Formula; Space group; Case; Theory; Remark; Result; experimental value
Ge₃Sn; C2/m; -; PET-OMAD-S (machine-learned potential); "metallic, and in good metals electrons carry most of the heat; the lattice part leaves out scattering by electrons, so may be too high"; "lattice thermal conductivity at room temperature, averaged over x, y and z 16.57 W/mK; average lattice thermal conductivity of the isotopically pure crystal at room temperature 17.51 W/mK"; -
KLiCdTe₂; P3m1; -; r²SCAN; -; "lattice thermal conductivity at room temperature, averaged over x, y and z 1.770 W/mK; lattice thermal conductivity perpendicular to the c axis at room temperature 2.155 W/mK; κ_ph ∥ c at room temperature 1.000 W/mK; average lattice thermal conductivity of the isotopically pure crystal at room temperature 1.800 W/mK"; -
BaZnO2; Cmcm; -; PET-OMAD-S (machine-learned potential); -; "lattice thermal conductivity at room temperature, averaged over x, y and z 3.766 W/mK; average lattice thermal conductivity of the isotopically pure crystal at room temperature 3.786 W/mK"; -
B₂AsP; P3m1; superlattice with a 3 + 3 repeat; PET-MAD-S 1.6 (machine-learned potential); -; "lattice thermal conductivity at room temperature, averaged over x, y and z 297.3 W/mK; lattice thermal conductivity perpendicular to the c axis at room temperature 394.9 W/mK; κ_ph ∥ c at room temperature 102.2 W/mK; average lattice thermal conductivity of the isotopically pure crystal at room temperature 316.8 W/mK"; -
CuHg2AlSe4; I-4; -; r²SCAN; doubtful; "lattice thermal conductivity at room temperature, averaged over x, y and z 0.899 W/mK; κ_ph ∥ c at room temperature 0.861 W/mK; average lattice thermal conductivity of the isotopically pure crystal at room temperature 0.901 W/mK"; -
Al₄P₃As; R3m; biaxial ε_∥ = -0.5%, (0001) plane; PET-OMat-S (machine-learned potential); -; "lattice thermal conductivity at room temperature, averaged over x, y and z 46.26 W/mK; lattice thermal conductivity perpendicular to the c axis at room temperature 56.05 W/mK; average lattice thermal conductivity of the isotopically pure crystal at room temperature 46.26 W/mK"; -
zinc-blende InSb; F-43m; -; r²SCAN; -; "lattice thermal conductivity at room temperature, averaged over x, y and z 15.58 W/mK; average lattice thermal conductivity of the isotopically pure crystal at room temperature 15.68 W/mK"; thermal conductivity = 0.166 W/(cm K) (300 K, lattice part)
zinc-blende gallium(III) nitride; F4̄3m; at 4 GPa; r²SCAN; -; "lattice thermal conductivity at room temperature, averaged over x, y and z 248.5 W/mK; average lattice thermal conductivity of the isotopically pure crystal at room temperature 353.0 W/mK"; GaN (wurtzite, P63mc) at ambient pressure: thermal conductivity = 2 W/(cm K)
GaAl₃P₃As; Pmm2; -; PET-OMat-S (machine-learned potential); -; "lattice thermal conductivity at room temperature, averaged over x, y and z 38.30 W/mK; average lattice thermal conductivity of the isotopically pure crystal at room temperature 38.84 W/mK"; -
Mg2CdZnO4; P-4m2; at 4 GPa; r²SCAN; -; "lattice thermal conductivity at room temperature, averaged over x, y and z 22.19 W/mK; lattice thermal conductivity perpendicular to the c axis at room temperature 28.50 W/mK; κ_ph ∥ c at room temperature 9.575 W/mK; average lattice thermal conductivity of the isotopically pure crystal at room temperature 23.59 W/mK"; -
LiScC; F-43m; -; r²SCAN; -; "lattice thermal conductivity at room temperature, averaged over x, y and z 43.21 W/mK; average lattice thermal conductivity of the isotopically pure crystal at room temperature 44.17 W/mK"; -
GeSi₅; Imm2; [010] axis strained uniaxially by -2.25%; PET-MAD-S 1.6 (machine-learned potential); -; "lattice thermal conductivity at room temperature, averaged over x, y and z 65.78 W/mK; average lattice thermal conductivity of the isotopically pure crystal at room temperature 72.34 W/mK"; -